Calculated properties

Crystal  Space group  Case  Functional  Remark  Result
amorphous indium zinc oxide with an atomic In:Zn ratio of 1:2  -  H atom (neighbours Zn at 1.76 Å (which has 4 O), In at 1.86 Å (4 O), In at 2.38 Å (5 O); nearest O at 2.43 and 2.46 Å) at an O vacancy with one H 2.7 Å away (charge 0; as H on metal; the missing O was bonded to 1 In and 3 Zn; the metals nearest to the vacant site are Zn at 1.8 Å, Zn at 1.9 Å, Zn at 1.9 Å, In at 2.6 Å and In at 2.9 Å)  DFT (r2SCAN)  not checked against measurements; a learned potential made the glass; it may ionize in a larger cell; this form is never the stable one in HSE06  isotropic ¹H hyperfine coupling 42 MHz; principal ¹H hyperfine value (smallest in size) 40.6 MHz; principal ¹H hyperfine value (middle in size) 40.8 MHz; principal ¹H hyperfine value (largest in size) 44.8 MHz
hafnium monocarbide (HfC)  Fm-3m  vacancy-mediated migration of gold, substitutional on the Hf site, paired with V_Hf  DFT (r2SCAN)  not checked against measurements  solute-vacancy binding energy (positive if they attract) 2.87 eV
H2* → 2H* step on Ru(10-15) precovered with 2,4-dimethylpentadienyl (dmpd) at 1.8 per nm²  -  1.69 nm² cell, dmpd: 2,4-dimethylpentadienyl  r²SCAN+rVV10//rev-vdW-DF2  the same calculation in rev-vdW-DF2 missed its lab check on clean surfaces' barriers; an adsorbed state may be short-lived; it may split as it lands; the top lies below the separated reactants or products  activation barrier from the adsorbed reactant -0.01 eV
bare tetragonal SrTiO3(001), SrO-ended  -  ordered monolayer of the carboxylic acid C5H10O2 (R-COOH → RCOO* + H*, R = butyl, H* on a surface anion), grafting density 4.95 molecules/nm², 3 per simulation cell  rev-vdW-DF2  this kind of calculation missed its lab check  monolayer thickness (from the uncoated surface's top atom to the molecules', not counting H) 7.2 Å
monoclinic HfO2  P21/c  Al on Hf's site next to Al on Hf's site, net spin 0 μB at charge 0 and 1 μB at charge -1, in a metastable form at charge -1  DFT (r2SCAN)  one charge is never the lowest (negative U); this method missed its lab check  transition level above valence band (0/-1) 1.31 eV; transition level below conduction band (0/-1) 3.27 eV
V_O–S complex near the a-HfO2/a-In2O3 interface  -  z = 2.4 Å into amorphous In2O3, with z = 0 at interface 1  TASK  one site in one model; a metastable level in HSE06; the glass itself may hold the carrier; includes a wider rearrangement of the stack; its depth differs with its charge; the same calculation in HSE06 missed its lab check  transition level above valence band of amorphous In2O3 (+2/+1) 1.86 eV; transition level above valence band of amorphous In2O3 (+1/0) 0.31 eV
reaction Co(tmeda)Cl2(g) + 2 AlH3(N(CH3)3)(g) → Co(s) + 2 AlCl(g) + CH3N(CH3)CHCHN(CH3)CH3(g) + 2 N(CH3)3(g) + 4 H2(g)  -  tmeda: tetramethylethylenediamine  RPBE//rev-vdW-DF2  this method missed its lab check, putting depositions too far uphill  electronic reaction energy 1.65 eV; reaction free energy with each gas at 1 bar (200 °C) -2.71 eV; reaction free energy with each gas at 1 bar (300 °C) -3.51 eV; reaction free energy with each gas at 1 bar (400 °C) -4.31 eV
α-quartz silicon dioxide  P3221  sodium-carbon pair (Na_i–C_O), lowest-energy structure taken separately for each charge  hybrid DFT (HSE06)  the supercell may bias an open shell's anisotropy; not checked against measurements  transition level above the valence band top at a hydrostatic volume change of -1.5% (0/-1) 4.331 eV; transition level above the valence band top at a hydrostatic volume change of +1.5% (0/-1) 4.327 eV; transition level above the valence band top at -2% biaxial strain in the (001) plane (0/-1) 4.327 eV; transition level above the valence band top at -1% strain under uniaxial stress along [100] in the most favourable orientation (0/-1) 4.329 eV; transition level above the valence band top at +1% strain under uniaxial stress along [100] in the most favourable orientation (0/-1) 4.327 eV
4H-SiC  P63mc  Sc on Si's site next to interstitial O, 4H polytype, charge -1, Cs symmetry, local vibrational mode: the 2nd highest of 3, mostly of atoms other than the defect's O  DFT (r2SCAN)  may lie within the host's longitudinal optical band  share of the mode's kinetic energy (on a C 1.41 Å from the defect's O) 0.71; share of the mode's kinetic energy (on a nearby Si, the higher in share of 2 such) 0.10; share of the mode's kinetic energy (on a nearby Si, the lower in share of 2 such) 0.09
HZO (HfZrO4)  Pc  hydrogen-magnesium pair (H_i–Mg_Hf), spin-polarized, total moment 1 μB at charge state +2 and 0 μB at charge state +1, not the lowest-energy structure but a metastable one at charge state +1  DFT (r2SCAN)  one charge would lose its carrier to a band; from an extrapolated curve; such values missed their lab check  relaxation energy (charge +2, from the geometry of charge +1) 0.97 eV; Huang Rhys factor (charge +2, from the geometry of charge +1) 29
reaction of [TaF(OH)5]⁻ with HF in water to give [TaOF2(OH)2(H2O)]⁻ and H2O  -  -  ωB97M-V/C-PCM//B3LYP-D4 with no outer waters  not checked against measurements, and ωB97M-V/SMD's mean absolute error on binding constants is 9.3 log units  log10 of the equilibrium constant at 25 °C 9.1
reaction HfH(cyclo[CCHCHCHCH])Cp(NH)* → HfH(cyclo[CCHCHCHCH])(NH)* + (Cp)* on Hf/N-terminated HfN(100)  -  -  RPBE//rev-vdW-DF2  this method puts whole depositions too far uphill  reaction energy (each species adsorbed separately) 0.25 eV
TiN/o-ZrO2/TiN stack in short circuit ((001)-oriented Pca2_1 film, Ti-terminated (111) electrodes)  -  8 cation planes thick, rock-salt TiN strained to fit the film, abrupt single-domain model, polarization counted from cubic fluorite, with 1 O removed for each outermost cation at its top interface, at the bottom electrode  PBEsol on r²SCAN+rVV10 geometries  the same calculation in r2SCAN+rVV10 missed its lab check; a band edge is near the Fermi level in r2SCAN+rVV10, so carriers may spill into the film; electrons in the film probably pin an interface's barrier; includes any change in the interface's bonding  change in the electron barrier on polarization switching (pointing away from the electrode minus toward it) 0.46 eV
β-Si3N4(0001) functionalized with NH2 at 6.0/nm² and NH at 6.0/nm²  -  band of the antisymmetric N-H stretch of hydrogen-bonded NH2 bonded to Hf and Si (one mode per cell) at the reacting site after the step N-H* + HfCl4 → N-HfCl3* + HCl, cell area 1.5 nm²  DFT (PBEsol)  such values missed their lab check in r2SCAN+rVV10; the product may have lower forms  harmonic wavenumber 3321 cm-1
Zr_Mo–H_ad complex in free-standing monolayer 2H-MoTe2  -  -  hybrid DFT (HSE06)  the same atoms are lower as another defect; such sites, shapes and spins missed their lab check  distance from the H atom to its nearest neighbour, Zr (charge -1) 1.98 Å; Bader charge of the H atom (charge -1) -0.23 e
gas-phase adduct of RhCl(PF3) with PH3 preceding oxidative addition to form RhH(PH2)Cl(PF3)  -  triplet state  r²SCAN-D4//ωB97X-D3(BJ)  not checked against measurements  enthalpy at 298 K relative to the separated reactants -115.1 kJ/mol